Within a collision-limit estimate on r2SCAN-D4//PBE0-D3(BJ), the gas-phase reaction [InHMe2]2 → 2 InHMe2 (remark: not checked against measurements) is found to have a log₁₀ of the upper-bound high-pressure-limit rate coefficient in s⁻¹ at 200 °C of 8.0, a log₁₀ of the upper-bound high-pressure-limit rate coefficient in s⁻¹ at 300 °C of 10.0 and a log₁₀ of the upper-bound high-pressure-limit rate coefficient in s⁻¹ at 400 °C of 11.4.
Within a collision-limit estimate on CCSD(T)//PBE0-D3(BJ), the gas-phase reaction Hf(OMe)3(OEt) → Hf(OMe)3 + OEt (remark: not checked against measurements) is found to have a log₁₀ of the upper-bound high-pressure-limit rate coefficient in s⁻¹ at 200 °C of -34.0, a log₁₀ of the upper-bound high-pressure-limit rate coefficient in s⁻¹ at 300 °C of -24.3 and a log₁₀ of the upper-bound high-pressure-limit rate coefficient in s⁻¹ at 400 °C of -17.4.
the gas-phase reaction Te(SiH3)Cl → TeCl + SiH3 was studied in a collision-limit estimate on CCSD(T)//PBE0-D3(BJ) (remark: not checked against measurements; spin-orbit coupling is treated only roughly), where its log₁₀ of the upper-bound high-pressure-limit rate coefficient in s⁻¹ at 200 °C equals -10.0, its log₁₀ of the upper-bound high-pressure-limit rate coefficient in s⁻¹ at 300 °C equals -5.3 and its log₁₀ of the upper-bound high-pressure-limit rate coefficient in s⁻¹ at 400 °C equals -2.0.
the gas-phase reaction SnH3(NHtBu) → SnH3 + NHtBu was studied in a collision-limit estimate on CCSD(T)//PBE0-D3(BJ) (remark: not checked against measurements), where its log₁₀ of the upper-bound high-pressure-limit rate coefficient in s⁻¹ at 200 °C equals -13.0, its log₁₀ of the upper-bound high-pressure-limit rate coefficient in s⁻¹ at 300 °C equals -7.5 and its log₁₀ of the upper-bound high-pressure-limit rate coefficient in s⁻¹ at 400 °C equals -3.6.
the gas-phase reaction ZrCp2Me2 → ZrCpMe2 + Cp was studied in a collision-limit estimate on CCSD(T)//PBE0-D3(BJ) (remark: not checked against measurements), where its log₁₀ of the upper-bound high-pressure-limit rate coefficient in s⁻¹ at 200 °C equals -26.5, its log₁₀ of the upper-bound high-pressure-limit rate coefficient in s⁻¹ at 300 °C equals -18.1 and its log₁₀ of the upper-bound high-pressure-limit rate coefficient in s⁻¹ at 400 °C equals -12.2.
the gas-phase reaction ReCp(C2H4)(CO)2 → ReCp(C2H4)(CO) + CO was studied in a collision-limit estimate on PBE0-D3(BJ) (remark: not checked against measurements), where its log₁₀ of the upper-bound high-pressure-limit rate coefficient in s⁻¹ at 200 °C equals -10.9, its log₁₀ of the upper-bound high-pressure-limit rate coefficient in s⁻¹ at 300 °C equals -5.9 and its log₁₀ of the upper-bound high-pressure-limit rate coefficient in s⁻¹ at 400 °C equals -2.3.
the gas-phase reaction Ru(Me-amd)2(CO)2 → Ru(Me-amd)2(CO) + CO (Me-amd: N,N'-dimethylacetamidinato) was studied in a collision-limit estimate on ωB97M(2)//PBE0-D3(BJ) (remark: not checked against measurements), where its log₁₀ of the upper-bound high-pressure-limit rate coefficient in s⁻¹ at 200 °C equals -1.4, its log₁₀ of the upper-bound high-pressure-limit rate coefficient in s⁻¹ at 300 °C equals 2.1 and its log₁₀ of the upper-bound high-pressure-limit rate coefficient in s⁻¹ at 400 °C equals 4.5.
Within a collision-limit estimate on CCSD(T)//PBE0-D3(BJ), the gas-phase reaction Ga(iPr-amd) → Ga + iPr-amd (iPr-amd: N,N'-diisopropylacetamidinato) (remark: not checked against measurements) is found to have a log₁₀ of the upper-bound high-pressure-limit rate coefficient in s⁻¹ at 200 °C of -23.2, a log₁₀ of the upper-bound high-pressure-limit rate coefficient in s⁻¹ at 300 °C of -16.2 and a log₁₀ of the upper-bound high-pressure-limit rate coefficient in s⁻¹ at 400 °C of -11.3.
Within a collision-limit estimate on PBE0-D3(BJ), the gas-phase reaction MgEtCl → MgCl + Et (remark: not checked against measurements) is found to have a log₁₀ of the upper-bound high-pressure-limit rate coefficient in s⁻¹ at 200 °C of -6.0, a log₁₀ of the upper-bound high-pressure-limit rate coefficient in s⁻¹ at 300 °C of -1.8 and a log₁₀ of the upper-bound high-pressure-limit rate coefficient in s⁻¹ at 400 °C of 1.2.
the gas-phase reaction MoCl6 → MoCl5 + Cl was studied in a collision-limit estimate on ωB97M-V//PBE0-D3(BJ) (remark: not checked against measurements), where its log₁₀ of the upper-bound high-pressure-limit rate coefficient in s⁻¹ at 200 °C equals 7.9, its log₁₀ of the upper-bound high-pressure-limit rate coefficient in s⁻¹ at 300 °C equals 9.7 and its log₁₀ of the upper-bound high-pressure-limit rate coefficient in s⁻¹ at 400 °C equals 10.9.
Within a collision-limit estimate on ωB97M(2)//PBE0-D3(BJ), the gas-phase reaction WCl → W + Cl (remark: not checked against measurements; a ground state's spin is unsure) is found to have a log₁₀ of the upper-bound high-pressure-limit rate coefficient in s⁻¹ at 200 °C of -31.4, a log₁₀ of the upper-bound high-pressure-limit rate coefficient in s⁻¹ at 300 °C of -23.4 and a log₁₀ of the upper-bound high-pressure-limit rate coefficient in s⁻¹ at 400 °C of -17.8.
Within a collision-limit estimate on r2SCAN-D4//PBE0-D3(BJ), the gas-phase reaction W(CO)5(PEt3) → W(CO)5 + PEt3 (remark: not checked against measurements) is found to have a log₁₀ of the upper-bound high-pressure-limit rate coefficient in s⁻¹ at 200 °C of -5.4, a log₁₀ of the upper-bound high-pressure-limit rate coefficient in s⁻¹ at 300 °C of -1.0 and a log₁₀ of the upper-bound high-pressure-limit rate coefficient in s⁻¹ at 400 °C of 2.1.
Within a collision-limit estimate on ωB97M(2)//PBE0-D3(BJ), the gas-phase reaction GaCl2 → GaCl + Cl (remark: not checked against measurements) is found to have a log₁₀ of the upper-bound high-pressure-limit rate coefficient in s⁻¹ at 200 °C of -6.0, a log₁₀ of the upper-bound high-pressure-limit rate coefficient in s⁻¹ at 300 °C of -2.3 and a log₁₀ of the upper-bound high-pressure-limit rate coefficient in s⁻¹ at 400 °C of 0.3.
Within a collision-limit estimate on r2SCAN-D4//PBE0-D3(BJ), the gas-phase reaction WO(NEtMe)4 → WO(NEtMe)3 + NEtMe (remark: not checked against measurements) is found to have a log₁₀ of the upper-bound high-pressure-limit rate coefficient in s⁻¹ at 200 °C of -3.5, a log₁₀ of the upper-bound high-pressure-limit rate coefficient in s⁻¹ at 300 °C of 0.9 and a log₁₀ of the upper-bound high-pressure-limit rate coefficient in s⁻¹ at 400 °C of 4.1.
the gas-phase reaction BMe2F → BMeF + Me was studied in a collision-limit estimate on ωB97M-V//PBE0-D3(BJ) (remark: not checked against measurements), where its log₁₀ of the upper-bound high-pressure-limit rate coefficient in s⁻¹ at 200 °C equals -31.0, its log₁₀ of the upper-bound high-pressure-limit rate coefficient in s⁻¹ at 300 °C equals -22.3 and its log₁₀ of the upper-bound high-pressure-limit rate coefficient in s⁻¹ at 400 °C equals -16.2.
Within a collision-limit estimate on r2SCAN-D4//PBE0-D3(BJ), the gas-phase reaction LaCp2(nPr) → LaCp2 + nPr (remark: not checked against measurements) is found to have a log₁₀ of the upper-bound high-pressure-limit rate coefficient in s⁻¹ at 200 °C of -7.1, a log₁₀ of the upper-bound high-pressure-limit rate coefficient in s⁻¹ at 300 °C of -2.5 and a log₁₀ of the upper-bound high-pressure-limit rate coefficient in s⁻¹ at 400 °C of 0.7.
the gas-phase reaction Hf(nPr)(NMe2)3 → Hf(NMe2)3 + nPr was studied in a collision-limit estimate on ωB97M-V//PBE0-D3(BJ) (remark: not checked against measurements), where its log₁₀ of the upper-bound high-pressure-limit rate coefficient in s⁻¹ at 200 °C equals -15.5, its log₁₀ of the upper-bound high-pressure-limit rate coefficient in s⁻¹ at 300 °C equals -9.3 and its log₁₀ of the upper-bound high-pressure-limit rate coefficient in s⁻¹ at 400 °C equals -4.9.
the gas-phase reaction Ni(CO)3(PF3) → Ni(CO)3 + PF3 was studied in a collision-limit estimate on PBE0-D3(BJ) (remark: not checked against measurements), where its log₁₀ of the upper-bound high-pressure-limit rate coefficient in s⁻¹ at 200 °C equals 6.4, its log₁₀ of the upper-bound high-pressure-limit rate coefficient in s⁻¹ at 300 °C equals 8.5 and its log₁₀ of the upper-bound high-pressure-limit rate coefficient in s⁻¹ at 400 °C equals 10.0.
the gas-phase reaction ScCp2(NHMe) → ScCp2 + NHMe was studied in a collision-limit estimate on CCSD(T)//PBE0-D3(BJ) (remark: not checked against measurements), where its log₁₀ of the upper-bound high-pressure-limit rate coefficient in s⁻¹ at 200 °C equals -21.2, its log₁₀ of the upper-bound high-pressure-limit rate coefficient in s⁻¹ at 300 °C equals -14.0 and its log₁₀ of the upper-bound high-pressure-limit rate coefficient in s⁻¹ at 400 °C equals -9.0.
the gas-phase reaction [Zn(vinyl)Cl]2 → 2 Zn(vinyl)Cl was studied in a collision-limit estimate on r2SCAN-D4//PBE0-D3(BJ) (remark: not checked against measurements), where its log₁₀ of the upper-bound high-pressure-limit rate coefficient in s⁻¹ at 200 °C equals 9.7, its log₁₀ of the upper-bound high-pressure-limit rate coefficient in s⁻¹ at 300 °C equals 11.2 and its log₁₀ of the upper-bound high-pressure-limit rate coefficient in s⁻¹ at 400 °C equals 12.3.
the gas-phase reaction [ZnMeF]2 → 2 ZnMeF was studied in a collision-limit estimate on PBE0-D3(BJ) (remark: not checked against measurements), where its log₁₀ of the upper-bound high-pressure-limit rate coefficient in s⁻¹ at 200 °C equals 4.3, its log₁₀ of the upper-bound high-pressure-limit rate coefficient in s⁻¹ at 300 °C equals 6.4 and its log₁₀ of the upper-bound high-pressure-limit rate coefficient in s⁻¹ at 400 °C equals 7.9.
the gas-phase reaction ScCl2I → ScCl2 + I was studied in a collision-limit estimate on ωB97M(2)//PBE0-D3(BJ) (remark: not checked against measurements), where its log₁₀ of the upper-bound high-pressure-limit rate coefficient in s⁻¹ at 200 °C equals -22.4, its log₁₀ of the upper-bound high-pressure-limit rate coefficient in s⁻¹ at 300 °C equals -15.7 and its log₁₀ of the upper-bound high-pressure-limit rate coefficient in s⁻¹ at 400 °C equals -10.9.
Within a collision-limit estimate on ωB97M(2)//PBE0-D3(BJ), the gas-phase reaction Hf(NMe2)(OMe)3 → Hf(NMe2)(OMe)2 + OMe (remark: not checked against measurements) is found to have a log₁₀ of the upper-bound high-pressure-limit rate coefficient in s⁻¹ at 200 °C of -35.1, a log₁₀ of the upper-bound high-pressure-limit rate coefficient in s⁻¹ at 300 °C of -25.6 and a log₁₀ of the upper-bound high-pressure-limit rate coefficient in s⁻¹ at 400 °C of -19.0.
Within a collision-limit estimate on r2SCAN-D4//PBE0-D3(BJ), the gas-phase reaction Cu(Me-amd)2 → Cu(Me-amd) + Me-amd (Me-amd: N,N'-dimethylacetamidinato) (remark: not checked against measurements) is found to have a log₁₀ of the upper-bound high-pressure-limit rate coefficient in s⁻¹ at 200 °C of -13.2, a log₁₀ of the upper-bound high-pressure-limit rate coefficient in s⁻¹ at 300 °C of -7.5 and a log₁₀ of the upper-bound high-pressure-limit rate coefficient in s⁻¹ at 400 °C of -3.4.
Within a collision-limit estimate on CCSD(T)//PBE0-D3(BJ), the gas-phase reaction SbMe → Sb + Me (remark: not checked against measurements) is found to have a log₁₀ of the upper-bound high-pressure-limit rate coefficient in s⁻¹ at 200 °C of -6.0, a log₁₀ of the upper-bound high-pressure-limit rate coefficient in s⁻¹ at 300 °C of -2.2 and a log₁₀ of the upper-bound high-pressure-limit rate coefficient in s⁻¹ at 400 °C of 0.5.
the gas-phase reaction Fe(thd)3 → Fe(thd)2 + thd (thd: 2,2,6,6-tetramethyl-3,5-heptanedionato) was studied in a collision-limit estimate on PBE0-D3(BJ) (remark: not checked against measurements; a ground state's spin is unsure), where its log₁₀ of the upper-bound high-pressure-limit rate coefficient in s⁻¹ at 200 °C equals -4.1, its log₁₀ of the upper-bound high-pressure-limit rate coefficient in s⁻¹ at 300 °C equals 0.5 and its log₁₀ of the upper-bound high-pressure-limit rate coefficient in s⁻¹ at 400 °C equals 3.7.
Within a collision-limit estimate on ωB97M(2)//PBE0-D3(BJ), the gas-phase reaction TiF(OH)3 → TiF(OH)2 + OH (remark: not checked against measurements) is found to have a log₁₀ of the upper-bound high-pressure-limit rate coefficient in s⁻¹ at 200 °C of -30.2, a log₁₀ of the upper-bound high-pressure-limit rate coefficient in s⁻¹ at 300 °C of -21.8 and a log₁₀ of the upper-bound high-pressure-limit rate coefficient in s⁻¹ at 400 °C of -15.9.
Within a collision-limit estimate on PBE0-D3(BJ), the gas-phase reaction GaMe2F → GaMe2 + F (remark: not checked against measurements) is found to have a log₁₀ of the upper-bound high-pressure-limit rate coefficient in s⁻¹ at 200 °C of -43.8, a log₁₀ of the upper-bound high-pressure-limit rate coefficient in s⁻¹ at 300 °C of -33.2 and a log₁₀ of the upper-bound high-pressure-limit rate coefficient in s⁻¹ at 400 °C of -25.8.
the gas-phase reaction Zr(MeCp)(OH)3 → Zr(MeCp)(OH)2 + OH was studied in a collision-limit estimate on PBE0-D3(BJ) (remark: not checked against measurements), where its log₁₀ of the upper-bound high-pressure-limit rate coefficient in s⁻¹ at 200 °C equals -34.6, its log₁₀ of the upper-bound high-pressure-limit rate coefficient in s⁻¹ at 300 °C equals -25.5 and its log₁₀ of the upper-bound high-pressure-limit rate coefficient in s⁻¹ at 400 °C equals -19.1.
Within a collision-limit estimate on r2SCAN-D4//PBE0-D3(BJ), the gas-phase reaction PCl2(NHMe) → PCl2 + NHMe (remark: not checked against measurements) is found to have a log₁₀ of the upper-bound high-pressure-limit rate coefficient in s⁻¹ at 200 °C of -13.8, a log₁₀ of the upper-bound high-pressure-limit rate coefficient in s⁻¹ at 300 °C of -8.1 and a log₁₀ of the upper-bound high-pressure-limit rate coefficient in s⁻¹ at 400 °C of -4.1.
the gas-phase reaction GeF2(OH)2 → GeF(OH)2 + F was studied in a collision-limit estimate on ωB97M(2)//PBE0-D3(BJ) (remark: not checked against measurements), where its log₁₀ of the upper-bound high-pressure-limit rate coefficient in s⁻¹ at 200 °C equals -41.0, its log₁₀ of the upper-bound high-pressure-limit rate coefficient in s⁻¹ at 300 °C equals -30.8 and its log₁₀ of the upper-bound high-pressure-limit rate coefficient in s⁻¹ at 400 °C equals -23.7.
the gas-phase reaction AlCl2(OtBu) → AlCl2 + OtBu was studied in a collision-limit estimate on CCSD(T)//PBE0-D3(BJ) (remark: not checked against measurements), where its log₁₀ of the upper-bound high-pressure-limit rate coefficient in s⁻¹ at 200 °C equals -34.3, its log₁₀ of the upper-bound high-pressure-limit rate coefficient in s⁻¹ at 300 °C equals -24.9 and its log₁₀ of the upper-bound high-pressure-limit rate coefficient in s⁻¹ at 400 °C equals -18.2.